compound	symmetry	case	theory	result
rock-salt ZrN	Fm-3m	-	DFT-PBEsol	magnetic moment 0.00 μB per atom
cubic Cu6GeWS8	F-43m	-	DFT-HSE06	HSE06 hole complexity factor 4.2; smallest eigenvalue of the HSE06 hole effective mass tensor 1.21 m_0; HSE06 hole effective mass along the heaviest direction 1.21 m_0; smallest HSE06 direct gap between the top two valence bands near the band edge 0.02 eV; assured HSE06 complexity factor for holes 4.2; assured m*_DOS,h (HSE06) 3.14 m_0
CuGeAsSe	Pca21	temperature: 300	DFT-r2SCAN	phonon thermal conductivity along the c axis at 300 K from r2SCAN Boltzmann transport calculations 7.79 W/(m K)
Bi3SbSe6	R3m	-	r2SCAN+rVV10	crystallographic density D_x 7.09 g/cm3; energy relative to the most stable decomposition products 8 meV per atom; cohesive energy 3.06 eV/atom
orthorhombic FePtO4	Cmmm	-	r2SCAN+U	site magnetic moment (max.) 3.86 Bohr magnetons; net magnetization 0.00 T; magnitude of the spin polarisation of the Fermi-level density of states 0.00 %; energy gain of the FM state over the most stable alternative spin configuration -15 meV per magnetic atom
tetragonal CuAlGeS4	I-4	-	DFT-HSE06	volume 20.8 Å³ per atom
tetragonal Ag2InGaS4	I-4	-	r2SCAN with the gap of HSE06, with independent particles	maximum principal index of refraction at λ = 1550 nm 2.48
triclinic CdSnGeAsP	P1	-	DFT-r2SCAN	bulk modulus B_0 60 GPa
ZrTi2N4	Cmcm	(130) surface	DFT-r2SCAN	specific surface energy 1.58 J/m2
monoclinic Cd2ZnTe3	Cc	(33-1)-oriented surface	r2SCAN+rVV10	specific surface energy 0.39 J/m2
monoclinic Mg2HgTe3	Cc	-	HSEsol	theoretical energy band gap 2.04 eV
tetragonal LiMg2InTe4	I-42m	-	PBEsol, with HSE06's band energies	weighted electron mobility μ(m*_DOS/m_e)^(3/2) 33 cm² V⁻¹ s⁻¹; μ_e ∥ c in a uniaxial crystal 89 cm² V⁻¹ s⁻¹